First-principles data

compound	symmetry	case	theory	remark	E_f [eV]
orthorhombic SnSiO4	Cmmm	neutral Si-on-Sn antisite, relative to the pure elements, supercell of 24 atoms	LDA	doubtful: it includes the strain energy of another functional's geometry	-2.28
H2CdO2	P-3m1	neutral H interstitial, under +1% of biaxial strain in the (0001) plane (on the ordered crystal's own axes), 45-atom cell, from the pure elements	PBE+D3(BJ)	-	0.69
C15 CaAl2	Fd-3m	neutral Ca vacancy, 24-atom cell, Ca-rich	PET-OMat-S (machine-learned potential)	-	2.13
orthorhombic HfZrO4	Cmmm	neutral O vacancy defect (next to 1 Hf and 2 Zr), relative to the pure elements, supercell of 24 atoms	MACE-MPA-0+D3(BJ) (machine-learned potential)	-	6.32
SnSi3	Pmma	neutral Sn vacancy, 32-atom cell, Si-rich	PBE	-	1.04
rhombohedral LiSbTi2S6	R3	neutral Ti vacancy defect (site 1 of 2), relative to the pure elements, supercell of 30 atoms	MACE-MPA-0 (machine-learned potential)	-	5.32
hexagonal Pt2Sn3	P63/mmc	neutral Sn vacancy defect (6-fold site), 30-atom supercell, Pt-rich conditions	PBEsol	-	1.28
orthorhombic GaB5As6	Pmm2	neutral B-on-As antisite (site 3 of 4), relative to the pure elements, supercell of 24 atoms	PET-OMat-S (machine-learned potential)	-	2.30
monoclinic Ge3Si3N8	C2	neutral Ge vacancy defect (site 2 of 2), relative to the pure elements, supercell of 28 atoms	PBE	doubtful: it includes the strain energy of another functional's geometry	7.92
monoclinic Na3BN2	P21/c	neutral B vacancy defect, relative to the pure elements, supercell of 24 atoms	PBE	-	4.61
tetragonal Ag3Al4	I4/mmm	neutral Ag interstitial, 35-atom supercell, Ag-rich conditions	LDA	doubtful: it includes the strain energy of another functional's geometry	1.67
BiSbSe2Te	R3m	neutral Sb-on-Te antisite, 35-atom cell, from the pure elements	SevenNet-l3i5+D3(BJ) (machine-learned potential)	-	0.73
rhombohedral ZnSiO3	R32	neutral Si vacancy defect, relative to the pure elements, supercell of 40 atoms	PBE+D3(BJ)	doubtful: it includes the strain energy of another functional's geometry	11.16
InGaNAs	P3m1	neutral N vacancy, 36-atom cell, from the pure elements	PBEsol	-	1.20
monoclinic GeTi3O8	C2/m	neutral O vacancy defect (site 1 of 3), relative to the pure elements, supercell of 48 atoms	SevenNet-l3i5 (machine-learned potential)	-	3.87
tetragonal NaH	I4/mmm	neutral interstitial O atom, +1% biaxial (001) strain, 32-atom supercell, H-rich conditions	LDA	doubtful: it includes the strain energy of another functional's geometry	-4.02